compound & system & theory & remark & core-level Mo 3d5/2 binding energy (from the Fermi level, calibrated to one measured line) [eV] & core-level Mo 3d5/2 binding-energy shift (relative to the substrate's own line) [eV] & initial-state part of the Mo 3d5/2 shift (relative to the substrate's own line) [eV] & final-state (screening) part of the Mo 3d5/2 shift (relative to the substrate's own line) [eV] \\
\hline
adsorbate-free Mo(110) & surface Mo atom (bonded to 10 Mo, and to N and Si of the adsorbate; 0.2 Å above the adsorbate-free surface's top heavy atom; one of 2 alike) beside intact adsorbed SiH2(NHtBu)2, 0.65 nm⁻² coverage & r2SCAN ΔSCF on r2SCAN+rVV10 geometries & its lab check passed, but had no case like this; at best metastable, as a reacted form is lower & 227.83 & -0.06 & 0.10 & -0.16 \\